Calculated properties

| Crystal | Case | Theory | Remark | Result |
|---|---|---|---|---|
| aq. reaction producing NH3 + Si(OH)4 from Si(OH)3(NH2) + H2O | 1 M undissociated species in pure water, implicit solvent only | DLPNO-CCSD(T)/CBS//B3LYP-D4 plus ωB97M-V/SMD solvation | checked against only a few measurements | Δ_rG(25 °C) -44.9 kJ/mol |
| a-InGaZnO (In:Ga:Zn = 4:2:3) | O atom (bonded to 3 In; 3.98 Å from the defect) at interstitial H (charge -1; as H on metal; nearest metals Zn at 1.8 Å, In at 1.9 Å, Zn at 3.0 Å, Zn at 3.1 Å and In at 3.2 Å) | HSE06 on r2SCAN geometries | such values missed their lab check; a learned potential made the glass; usually not the lowest form at this charge | C_Q (e²qQ/h) of ¹⁷O 5.37 MHz |
| H-capped silicon (100)-(2×1) surface, one H on each atom of the dimers | reaction SiH2I2 → SiH2I* + I* (opening one of the surface's Si-Si bonds), at a gas pressure of 10 Pa, in a 1.18 nm² simulation cell | transition-state theory on optB88-vdW//r2SCAN+rVV10 | r2SCAN+rVV10 missed its lab check on sticking probabilities; with estimated vibrations | lg(r_net / s⁻¹) per site, competing pathways excluded, T = 150 °C -15.8; lg(r_net / s⁻¹) per site, competing pathways excluded, T = 250 °C -12.8; lg(r_net / s⁻¹) per site, competing pathways excluded, T = 350 °C -10.8; lg(r_net / s⁻¹) per site, competing pathways excluded, T = 450 °C -10.0 |
| W (110), bare | reaction Hf(NMe2)4 → C8H23HfN4* + H* (by C-H scission; Hf(NMe2)4 = tetrakis(dimethylamido)hafnium) at a full inhibitor layer of 1,2,4-triazole (bound by triazole → C2H3N3*; 2.7 per nm²), at a gas pressure of 10 Pa, in a 1.48 nm² simulation cell | transition-state theory on optB88-vdW//r2SCAN+rVV10 | not checked against measurements; with estimated vibrations | E_a(from adsorbed state, 250 °C) in the Arrhenius rate law 0.30 eV; log10[k(250 °C)/s⁻¹] for the adsorbed precursor state reacting 10.2; log10 of the back-reaction rate constant in s⁻¹ at 250 °C 7.7; log10 of the reactive sticking coefficient at 250 °C 0.0 |